wurtzite AlN (P63mc)
functional: diffusion Monte Carlo on cohesion (with LDA's fixed nodes)
atomisation energy per atom calculated with diffusion QMC: 5.83 eV atom⁻¹
measured: cohesive energy = 5.76 eV per atom (heats of formation)

ordered MgTe0.25Se0.75 (R3m)
functional: diffusion Monte Carlo on cohesion (with LDA's fixed nodes)
atomisation energy per atom calculated with diffusion QMC: 3.46 eV atom⁻¹

Cs3AlTe3 (P21/c)
functional: diffusion Monte Carlo on cohesion (with LDA's fixed nodes)
atomisation energy per atom calculated with diffusion QMC: 3.11 eV atom⁻¹

tetrasodium orthosilicate (Na4SiO4) (P-1)
functional: diffusion Monte Carlo on cohesion (with LDA's fixed nodes)
atomisation energy per atom calculated with diffusion QMC: 4.53 eV atom⁻¹

CaHBr (P4/nmm)
functional: diffusion Monte Carlo on cohesion (with LDA's fixed nodes)
atomisation energy per atom calculated with diffusion QMC: 3.45 eV atom⁻¹

Rb2SrC2O6 (R-3m)
functional: diffusion Monte Carlo on cohesion (with LDA's fixed nodes)
atomisation energy per atom calculated with diffusion QMC: 5.33 eV atom⁻¹

SiSeS (P21/c)
functional: diffusion Monte Carlo on cohesion (with LDA's fixed nodes)
atomisation energy per atom calculated with diffusion QMC: 4.037 eV atom⁻¹

antimony sulfobromide (SbSBr) (Pnma)
functional: diffusion Monte Carlo on cohesion (with LDA's fixed nodes)
atomisation energy per atom calculated with diffusion QMC: 2.778 eV atom⁻¹

magnesium sesquicarbide (Mg2C3) (C2/m)
functional: diffusion Monte Carlo on cohesion (with LDA's fixed nodes)
atomisation energy per atom calculated with diffusion QMC: 5.04 eV atom⁻¹

Ca2BaO3 (P-3m1)
functional: diffusion Monte Carlo on cohesion (with LDA's fixed nodes)
atomisation energy per atom calculated with diffusion QMC: 5.26 eV atom⁻¹

BaKPS4 (Pnma)
functional: diffusion Monte Carlo on cohesion (with LDA's fixed nodes)
atomisation energy per atom calculated with diffusion QMC: 3.95 eV atom⁻¹

SiC4H8Br4 (P-421c)
functional: diffusion Monte Carlo on cohesion (with LDA's fixed nodes)
atomisation energy per atom calculated with diffusion QMC: 3.67 eV atom⁻¹

tellurium trioxide (TeO3) (R-3c)
functional: diffusion Monte Carlo on cohesion (with LDA's fixed nodes)
atomisation energy per atom calculated with diffusion QMC: 3.23 eV atom⁻¹

NaCa2Cl5 (Cmcm)
functional: diffusion Monte Carlo on cohesion (with LDA's fixed nodes)
atomisation energy per atom calculated with diffusion QMC: 3.99 eV atom⁻¹

sulphohalite (Na6S2O8ClF)
functional: diffusion Monte Carlo on cohesion (with LDA's fixed nodes)
atomisation energy per atom calculated with diffusion QMC: 4.12 eV atom⁻¹

C6H6O8N4 (P21/c)
functional: diffusion Monte Carlo on cohesion (with LDA's fixed nodes)
atomisation energy per atom calculated with diffusion QMC: 4.48 eV atom⁻¹